KRbNaInF6 [F-43m] / SevenNet-l3i5 (machine-learned potential) / wavenumber of the lowest-lying optical phonon at the Brillouin zone centre (negative if imaginary) -66.90 1/cm
ordered MoS0.5Se0.5Te [R3m, #160], +1.2% (0001) biaxial strain / rVV10 / wavenumber of the lowest-lying optical phonon at the Brillouin zone centre (negative if imaginary) 25.88 1/cm
titanium iron cobalt silicide (TiFeCoSi) [F-43m, #216] / GGA-PBEsol / wavenumber of the lowest-lying optical phonon at the Brillouin zone centre (negative if imaginary) 245.2 1/cm
Sc2PdAg [P4/mmm] / HSE / wavenumber of the lowest-lying optical phonon at the Brillouin zone centre (negative if imaginary) 89.11 1/cm
IrRhPt10 intermetallic [C2/m, #12] / GGA-PBEsol / wavenumber of the lowest-lying optical phonon at the Brillouin zone centre (negative if imaginary) 84.73 1/cm
scandium zinc indium oxide (ScZn3InO6) [R3m, #160] / PET-MAD-S 1.6+D3(BJ) (machine-learned potential) / wavenumber of the lowest-lying optical phonon at the Brillouin zone centre (negative if imaginary) 59.84 1/cm
YCu2GeAs [I4mm, #107] / r²SCAN / wavenumber of the lowest-lying optical phonon at the Brillouin zone centre (negative if imaginary) -55.67 1/cm
SrAlGaB2O7 [R3, #146], -3% (0001) biaxial strain / r²SCAN / wavenumber of the lowest-lying optical phonon at the Brillouin zone centre (negative if imaginary) -55.82 1/cm